Computed values

DFT-HSE06 gives a-Si-Ta-Mg-O (cation ratio Si:Ta:Mg = 58:32:10) (remark: a learned potential made the glass) a calculated energy gap including band tails of 5.080 eV.